Computed values

Q: What does ωB97M-V//ωB97X-D3(BJ) give for gaseous GaMe(NMe3) (name: methyl(trimethylamine)gallium)?
A: The Ga 4s share of the orbital emptied by vertical ionization is 32 %, the Ga 4p share of the orbital emptied by vertical ionization is 27 %, the C 2p share of the orbital emptied by vertical ionization is 27 %, the share of the orbital emptied by vertical ionization that lies outside the free atoms' occupied shells is 4 % and the root-mean-square radius of the orbital emptied by vertical ionization is 1.9 Å.